Simulation summary

HSE predicts that B on C's site next to Mg on Si's site in 4H-SiC (P63mc) (4H polytype, charge 0, spin 1/2, on the hexagonal site of Si and the quasi-cubic site of C, about C1 symmetry, nucleus: Mg with 3 C at 2.05 to 2.15 Å and 1 B at 2.29 Å, part of the defect, 2.15 Å from the atom with the most spin) (remark: this charge is never the stable one) has a ²⁵Mg NQCC of -22.0 MHz, an asymmetry of the EFG tensor of 0.85, an integrated spin magnetization in the atom's Voronoi volume of 0.041 electrons, a N_s↑ − N_s↓ in the atom's PAW sphere of -0.005 electrons, an atomic p spin population ρ_p (PAW sphere) of 0.016 electrons and a d contribution to the site's PAW-sphere spin magnetisation of 0.007 electrons.
r2SCAN on HSE06 geometries predicts that Cl on O's site next to F on O's site in alpha-Al2O3 (R-3c) (charge -1, spin 1/2, about C1 symmetry, nucleus: F with 3 Al at 1.80 to 2.03 Å and 1 O at 2.06 Å, part of the defect, 1.8 Å from the atom with the most spin) (remark: this charge is never the stable one) has an integrated spin magnetization in the atom's Voronoi volume of 0.048 electrons.
RPBE//rev-vdW-DF2 gives CH₂C(O)CHC(CH₂)O* → CH₂C(O)CHC(CH)O* + H* on Rh(100) (remark: not checked against measurements) a reaction energy with each species adsorbed separately of 0.25 eV.
RPBE//r2SCAN+rVV10 predicts that the reaction HF(g) → HF(surface, split or whole) on aminated monoclinic HfO₂(001) (3.8 bridging NH₂/nm², 3.8 bridging OH/nm²) after adsorption of 7.6 HF/nm² (A = 1.05 nm² per surface cell) (remark: not checked against measurements; a rebuilt layer, which a real surface needn't reach; the starting surface has a lower form) has a mean reaction energy between zero coverage and this coverage of -1.29 eV and a mean differential reaction energy over the coverage step from 5.7 per nm² to this coverage of -0.97 eV.
PBEsol on HSE06 geometries gives the point defect Mo_Ga in beta-gallia (C2/m, no. 12) (charge 0, spin 3/2, on the Ga site with 6 O at a mean 2.00 Å, about Cs symmetry, nucleus: Mo with 6 O at 2.06 to 2.13 Å, part of the defect and with the most spin) (remark: transition-metal guests' couplings missed their lab check; the orbital term is left out, and may be large) an isotropic hyperfine coupling constant a_iso of ⁹⁵Mo of 56.7 MHz and an anisotropic ⁹⁵Mo hyperfine constant b (A∥ = a + 2b) of 1.06 MHz.
r2SCAN ΔSCF gives a Zr atom (bonded to 6 O at 2.03 to 2.31 Å and 1 F at 2.14 Å; bonded to the added F; 3.3 Å into the monoclinic ZrO2(010) from the electrode's outer plane) at F on O's site (2.0 Å into the monoclinic ZrO2(010) from the electrode's outer plane) in a stack of TiN(001)/m-ZrO₂(010)/TiN(001) stack with 5.5 extra O atoms per nm² (remark: atoms' shifts narrowly missed their lab check; one small model of the interface; without the defect, a final state screened by an electron from the metal, up to 1 eV under the poorly screened one; a final state screened by an electron from the metal, up to 1 eV under the poorly screened one) a XPS binding-energy shift of Zr 3d from the same atom's defect-free value of 0.15 eV.
BEEF-vdW on rev-vdW-DF2 geometries gives an ordered monolayer of the thiol C12H10S (R-SH → RS* + H*, R = biphenyl-4-yl, H* on a surface anion) on bare AlN(10-10) (3.24 molecules per nm², 1 per cell) (remark: not checked against measurements) a reaction energy per molecule relative to the uncoated surface and gas-phase molecules (negative = favorable) of -3.36 eV.
rev-vdW-DF2 gives Ru(CH₂CHCH₂)₂* → Ru(CH₂CHCH₂)(CH₂CCH₂)* + H* on Ru(0001) a change in forward activation energy on including zero-point energy of -0.14 eV.